Simulation summary

When TiSiCO6 in #3 is calculated with DFT-PBE (remark: doubtful: the cell and its end members may not have kept one structure), the energy of mixing from TiSi2O6 and TiC2O6 in the C222 structure is -0.614 meV/atom.